First-principles data

Crystal  Space group  Case  Functional  Result
PbMg2Cl6  P-31m, trigonal  under +3.38% shear between [1-100] and [11-20]  DFT-PBEsol  median optical transition energy 8.488 eV; strain energy 1.418 meV per atom; shearing stress (τ) 0.547 GPa
AuGaOS  P21/c, monoclinic  -  mBJ  median optical transition energy 6.604 eV
titanite-type CaGe2O5  C2/c, monoclinic  -  Hartree-Fock  median optical transition energy 22.17 eV
beta-GaSe  P63/mmc, hexagonal  -0.5% [0001] uniaxial strain  TASK  median optical transition energy 5.982 eV
scheelite CaWO4  -  -  DFT-r2SCAN  median optical transition energy 8.808 eV
LiAgCrO4  I-4, tetragonal  +1.2% [001] uniaxial strain  DFT-PBEsol  median optical transition energy 4.172 eV; strain energy 0.137 meV per atom; uniaxial stress (tension positive) 0.286 GPa
SnTiO3  R-3c, rhombohedral  -  M08-SO  median optical transition energy 9.262 eV
PdGeTe3  C2/m, monoclinic  -  MVS  median optical transition energy 2.882 eV